Simulation summary

r2SCAN meta-GGA run on Nb₂CoIr₅ (space group Amm2) finished: average QTAIM charge of Nb = 1.59 e, average QTAIM charge of Co = 0.17 e, average QTAIM charge of Ir = -0.67 e
r2SCAN+rVV10 run on hexagonal antiperovskite LiBa₃N finished: average QTAIM charge of Ba = 0.90 e, average QTAIM charge of N = -1.82 e
r2SCAN+rVV10 run on orthorhombic MoTe₂ finished: average QTAIM charge of Mo = 0.65 e, average QTAIM charge of Te = -0.32 e
r2SCAN meta-GGA run on RuPt (space group Pmmn) finished: average QTAIM charge of Ru = 0.27 e, average QTAIM charge of Pt = -0.27 e